DFT results

## KPbCr2F9 in Pnma
r2SCAN+U results
electron mass (along b): 3.5 m_e
electron mass (along a): 4.9 m_e
electron mass (along c): 5.2 m_e

## rhombohedral SiP2S6 in R3
r2SCAN+rVV10 results
electron mass (in the ab plane): 0.47 m_e
electron mass (along c): 0.59 m_e

## Sr3SeO6 in Cc
DFT (r2SCAN) results
electron mass (at 3° from [101]): 0.61 m_e
electron mass (along b): 0.66 m_e
electron mass (at 3° from [10−1]): 0.74 m_e

## Na2WCl6 in P21/c
r2SCAN+U+rVV10 results
electron mass (along c): 3.3 m_e
electron mass (along b): 8.4 m_e

## Tl10Hg3Cl16 in I4/m
r2SCAN+rVV10 results
electron mass (in the ab plane): 1.8 m_e
electron mass (along c): 0.75 m_e

## triclinic CsScSn2F8 in P-1
DFT (r2SCAN) results
electron mass (at 5° from the normal to the ab plane): 0.42 m_e
electron mass (at 5° from [110]): 1.3 m_e
electron mass (at 9° from [1−10]): 1.6 m_e

## hexagonal NH4Ti(C2O4)2·2H2O in P6422
r2SCAN+U+rVV10 results
electron mass (in the ab plane): 5.8 m_e

## monoclinic Ca6AsP2Br3 in C2/m
r2SCAN+rVV10 results
electron mass (along a): 0.46 m_e
electron mass (along b): 0.46 m_e
electron mass (normal to the ab plane): 0.50 m_e

## trigonal LaCoTcO6 in P312
r2SCAN+U results
electron mass (in the ab plane): 12 m_e
electron mass (along c): 5.3 m_e

## tetragonal HgAu2O4 in I41/a
DFT (r2SCAN) results
electron mass (in the ab plane): 0.43 m_e
electron mass (along c): 0.27 m_e

## 2H-PbI2 in P-3m1
r2SCAN+rVV10 results
electron mass (in the ab plane): 0.27 m_e
electron mass (along c): 1.6 m_e

## Cs3MnCl5 in I4/mcm
r2SCAN+U+rVV10 results
electron mass (in the ab plane): 32 m_e
electron mass (along c): 20 m_e